Computed values

* YOI [P4/nmm]: r²SCAN density 5.20 g/cm³, energy above competing phases -107 meV/atom, cohesive energy 5.75 eV/atom
* PdNiLu2 [Fm-3m, no. 225]: r²SCAN density 11.35 g/cm³, energy above competing phases 40 meV/atom, cohesive energy 5.01 eV/atom, states at Fermi level 0.58 per eV per atom
* Hg2YLu [Fm-3m, no. 225]: GGA-PBE density 10.97 g/cm³, energy above competing phases 0 meV/atom, cohesive energy 2.67 eV/atom, states at Fermi level 0.77 per eV per atom
* LiKSi2O5 [P2_1, no. 4]: r²SCAN density 2.57 g/cm³, energy above competing phases -15 meV/atom, cohesive energy 5.69 eV/atom
* MgS2 [Ibam, no. 72]: r2SCAN+D3 density 2.70 g/cm³, energy above competing phases 152 meV/atom
* CdNaSb [F-43m, no. 216]: r²SCAN density 5.10 g/cm³, energy above competing phases 38 meV/atom, cohesive energy 1.98 eV/atom
* BeLi2F4 [Pnma, no. 62]: r2SCAN+rVV10 density 1.90 g/cm³, energy above competing phases 45 meV/atom, cohesive energy 4.84 eV/atom
* LuRu3Si2 [P6/mmm]: r²SCAN density 9.43 g/cm³, energy above competing phases 116 meV/atom, cohesive energy 6.08 eV/atom, states at Fermi level 0.59 per eV per atom